Zr₂O (No. 162), neutral oxygen self-interstitial (Oᵢ), 27-atom supercell; HISS; density of states within about 0.4 eV of the Fermi level: 0.244 states/eV per atom
ScNiAl (No. 157), neutral nickel vacancy defect (v_{Ni}) (6-fold site), 27-atom supercell; HSE06; density of states within about 0.4 eV of the Fermi level: 0.486 states/eV per atom
RhSn₂ (No. 140), nickel-on-tin substitution (Ni_{Sn}), on 1 of 16 sublattice sites; HSE06; density of states within about 0.4 eV of the Fermi level: 0.366 states/eV per atom
Ta₂RhAl₃ (No. 194), niobium-on-tantalum substitution (Nb_{Ta}), on 1 of 12 sublattice sites; r2SCAN-L; density of states within about 0.4 eV of the Fermi level: 0.604 states/eV per atom
Ni₇Cu₅ (No. 25), aluminum-on-nickel substitution (Al_{Ni}) (site 3 of 5), on 1 of 21 sublattice sites; r2SCAN; density of states within about 0.4 eV of the Fermi level: 0.855 states/eV per atom; spin polarisation near the Fermi level: -56.73 %; largest spin moment on one atom: 0.697 μB
Fe₃Co₆NiPd₅ (No. 8); r2SCAN; density of states within about 0.4 eV of the Fermi level: 0.886 states/eV per atom; spin polarisation near the Fermi level: -69.50 %; largest spin moment on one atom: 3.045 μB
Mn₂Au₉Ag (No. 123); r2SCAN (remark: not the ground state); density of states within about 0.4 eV of the Fermi level: 0.341 states/eV per atom; spin polarisation near the Fermi level: -22.32 %; largest spin moment on one atom: 4.491 μB
Ni2SnSb (P-6m2), neutral Sb vacancy, 32-atom cell; HSE06; density of states within about 0.4 eV of the Fermi level: 0.404 states/eV per atom
Ta₂NbMoB₄ (No. 38); LDA; density of states within about 0.4 eV of the Fermi level: 0.326 states/eV per atom
CuAl2-type In₂Cu; r2SCAN+D3(BJ); density of states within about 0.4 eV of the Fermi level: 0.351 states/eV per atom
Ba₃ScHf₂O₉ (No. 164), tin-on-hafnium substitution (Sn_{Hf}), on 1 of 4 sublattice sites; r2SCAN; density of states within about 0.4 eV of the Fermi level: 0.624 states/eV per atom
Sn4S5SeTe2 (Pm), O substituting for S (site 3 of 5), 1 in 10; r2SCAN+D3(BJ); density of states within about 0.4 eV of the Fermi level: 0.200 states/eV per atom
AlB2-type ScB₂; PBEsol+SOC; density of states within about 0.4 eV of the Fermi level: 0.301 states/eV per atom
ZnGa3Al12 (P4/mmm); HSE06; density of states within about 0.4 eV of the Fermi level: 0.358 states/eV per atom
SrAl (No. 63), neutral carbon in an interstitial position (Cᵢ), 32-atom supercell; PBEsol; density of states within about 0.4 eV of the Fermi level: 0.680 states/eV per atom
Sc₂Mn₃Fe (No. 194), neutral manganese on the iron site (Mn_{Fe}), 36-atom supercell; HSE12; density of states within about 0.4 eV of the Fermi level: 0.508 states/eV per atom; spin polarisation near the Fermi level: -47.29 %; net spin moment of the cell: 65.58 μB; largest spin moment on one atom: 3.748 μB